[G0W0@ωB97X-D3(BJ)//ωB97X-D3(BJ)] gaseous Ni(OH)(dmamp), name: (1-dimethylamino-2-methyl-2-propoxo)(hydroxo)nickel (remark: not checked against measurements): binding energy of occupied level 25 counted down from the HOMO, degenerate levels counted once = 13.6 eV, binding energy of occupied level 26 counted down from the HOMO, degenerate levels counted once = 13.7 eV, binding energy of occupied level 27 counted down from the HOMO, degenerate levels counted once = 14.3 eV, binding energy of occupied level 28 counted down from the HOMO, degenerate levels counted once = 14.5 eV, binding energy of occupied level 29 counted down from the HOMO, degenerate levels counted once = 14.5 eV, binding energy of occupied level 30 counted down from the HOMO, degenerate levels counted once = 14.9 eV